DFT results

Within r2SCAN+D3(BJ), a neutral Se-on-S antisite in Hf2SSe3 (space group P3m1) (24-atom cell) is found to have an average nearest-neighbor outward relaxation at the defect site of 0.028 angstrom and a largest host-atom relaxation distance of 0.030 angstrom. Within DFT-r2SCAN, neutral V$_\text{O}$ (next to 1 Hf, 1 Ti and 1 W) in Hf$_2$WTiO$_8$ (space group C2, No. 5) (36-atom supercell) is found to have an average nearest-neighbor outward relaxation at the defect site of -0.049 angstrom and a largest host-atom relaxation distance of 0.264 angstrom. Within DFT-r2SCAN, neutral V$_\text{Ge}$ (site 3 of 3) in La$_2$MnAu$_3$Ge$_4$ (space group P-4m2, No. 115) (30-atom supercell) is found to have an average nearest-neighbor outward relaxation at the defect site of -0.448 angstrom and a largest host-atom relaxation distance of 2.220 angstrom. Neutral V$_\text{Cu}$ in Cu$_2$Cr$_3$SbSe$_8$ (space group R-3m, No. 166) (28-atom supercell) was studied in DFT-r2SCAN, where its average nearest-neighbor outward relaxation at the defect site equals -0.010 angstrom and its largest host-atom relaxation distance equals 0.113 angstrom. Within DFT-r2SCAN, neutral Mg$_\text{In}$ in MgInCl$_3$ (space group Pm-3m, No. 221) (40-atom supercell) (remark: doubtful: the cell's symmetry or starting geometry may have kept it from a lower structure) is found to have an average nearest-neighbor outward relaxation at the defect site of -0.012 angstrom and a largest host-atom relaxation distance of 0.012 angstrom. Within DFT-r2SCAN, neutral V$_\text{As}$ in La$_6$Sb$_3$As$_2$Te (space group C2/m, No. 12) (36-atom supercell) is found to have an average nearest-neighbor outward relaxation at the defect site of 0.110 angstrom and a largest host-atom relaxation distance of 0.139 angstrom. Neutral V$_\text{P}$ (6-fold site) in ZrRu$_6$P$_4$ (space group P-6m2, No. 187) (33-atom supercell) was studied in DFT-r2SCAN, where its average nearest-neighbor outward relaxation at the defect site equals -0.043 angstrom and its largest host-atom relaxation distance equals 0.179 angstrom. Within DFT-r2SCAN, neutral V$_\text{Ge}$ (site 5 of 6) in Ge$_{11}$Si (space group P-4m2, No. 115) (48-atom supercell) is found to have an average nearest-neighbor outward relaxation at the defect site of -0.270 angstrom and a largest host-atom relaxation distance of 0.289 angstrom.